First-principles data

r2SCAN meta-GGA run on Ba3Ag3Zn (C2/m) finished: ωp = 2.33 eV, root-mean-square Fermi velocity = 3.35 ×10⁵ m/s, bulk resistivity × electron mean free path = 33.3 ×10⁻¹⁶ Ω m², ωp,min = 1.94 eV, maximum plasma frequency = 2.67 eV, ρλ product along the best axis = 26.4 ×10⁻¹⁶ Ω m²